Calculated properties

compound & symmetry & system & method & result \\
\hline
orthorhombic ordered In$_{0.5}$Ga$_{0.5}$As$_{0.5}$Sb$_{0.5}$ & P222$_1$, orthorhombic & - & GGA-PBEsol & theoretical gap between filled and empty levels 0.016 eV \\
two-layer pseudowollastonite (CaSiO$_3$) & - & boron-on-silicon substitution (site 1 of 2), site fraction 1/6 & GW (G₀W₀@HSE06) & theoretical gap between filled and empty levels 4.551 eV \\
orthorhombic ordered PbS$_{0.125}$Se$_{0.75}$Te$_{0.125}$ & Cmmm, orthorhombic & neutral tellurium on the lead site (next to 6 Se), 32-atom simulation cell & HSE06 & theoretical gap between filled and empty levels 0.000 eV \\
rhombohedral CdBi$_2$PbO$_6$ & R3, rhombohedral & hydrogen-on-oxygen substitution (site 1 of 2), site fraction 1/24 & r²SCAN & theoretical gap between filled and empty levels 0.437 eV \\
rhombohedral lanthanum orthochromite & - & chromium-site cobalt, 1/8 substitution & GGA-PBEsol & theoretical gap between filled and empty levels 0.264 eV \\
HfTi3Si2C6 & P3m1 & neutral C vacancy (site 4 of 6), 48-atom cell & r²SCAN+D3(BJ)-ATM & theoretical gap between filled and empty levels 0.000 eV \\
Mg2SiO4 & Fd-3m & Co substituting for Mg, 1 in 16 & HSE06 & theoretical gap between filled and empty levels 2.746 eV; net spin moment of the cell 3 μB; largest spin moment on one atom 2.687 μB \\
triclinic ordered GeS$_{0.125}$Se$_{0.75}$Te$_{0.125}$ & P1, triclinic & neutral tellurium self-interstitial, 32-atom simulation cell & GGA-PBEsol & theoretical gap between filled and empty levels 0.000 eV \\
wurtzite ZnO & - & tellurium-on-zinc substitution, Te doping level: 5.56% & HSE06 & theoretical gap between filled and empty levels 1.262 eV \\
hexagonal Y$_8$CoIn$_3$ & P6$_3$mc, hexagonal & neutral yttrium self-interstitial, 24-atom simulation cell & BEEF-vdW & theoretical gap between filled and empty levels 0.000 eV \\
tetragonal ordered Cd$_{0.5}$Hg$_{0.5}$Se$_{0.25}$Te$_{0.75}$ & P$\bar{4}$m2, tetragonal & gallium-on-mercury substitution, site fraction 1/8 & r²SCAN+D3(BJ)-ATM & theoretical gap between filled and empty levels 0.000 eV \\
triclinic ordered Ta$_{0.375}$Nb$_{0.625}$P & P1, triclinic & neutral niobium on the tantalum site (site 1 of 2), 32-atom simulation cell & r²SCAN & theoretical gap between filled and empty levels 0.000 eV \\
α-As$_2$Te$_3$ & - & bismuth-on-tellurium substitution (site 1 of 3), Bi doping level: 5.56% & HSE06+D3(BJ) & theoretical gap between filled and empty levels 0.000 eV \\
stannite Cu2HgSnTe4 & - & Pd(Cu) defect, 1 in 8 & r²SCAN & theoretical gap between filled and empty levels 0.000 eV \\
plattnerite (PbO$_2$) & - & carbon-on-oxygen substitution, C doping level: 6.25% & LDA & theoretical gap between filled and empty levels 0.000 eV \\
orthorhombic EuCl$_2$ & Pnma, orthorhombic & neutral vacant chlorine site (12-fold site), 24-atom simulation cell & HSE06 & theoretical gap between filled and empty levels 1.490 eV; net spin moment of the cell 57 μB; largest spin moment on one atom 6.990 μB \\
monoclinic ZrPt$_3$S$_3$Se$_5$ & Pm, monoclinic & - & rev-vdW-DF2 & theoretical gap between filled and empty levels 0.153 eV \\
Ca2RuAgO6 & R3 & Sr substituting for Ca (site 1 of 2), 1 in 14 & MS-B86bl & theoretical gap between filled and empty levels 0.178 eV \\
rhombohedral PtSSe & R$\bar{3}$m, rhombohedral & iodine-on-selenium substitution, site fraction 1/8 & SOGGA & theoretical gap between filled and empty levels 0.000 eV \\
HfSe2 & - & Cl substituting for Se in a sheet, 1 in 32 & HSE06 & theoretical gap between filled and empty levels 0.000 eV \\
orthorhombic In$_4$Ga$_3$Sb$_7$ & Imm2, orthorhombic & neutral vacant gallium site (site 3 of 3), 28-atom simulation cell & HSE06 & theoretical gap between filled and empty levels 0.000 eV \\
alpha-Y$_2$NCl$_3$ & - & neutral vacant chlorine site (8-fold site), 24-atom simulation cell & SCAN+rVV10 & theoretical gap between filled and empty levels 0.000 eV \\
rhombohedral BaCaBiBr & R$\bar{3}$m, rhombohedral & neutral vacant bismuth site, 32-atom simulation cell & SCAN+rVV10 & theoretical gap between filled and empty levels 0.000 eV \\
monoclinic Mg$_2$Pb$_5$S$_7$ & C2/m, monoclinic & neutral vacant sulfur site (site 3 of 4), 42-atom simulation cell & LDA & theoretical gap between filled and empty levels 0.192 eV \\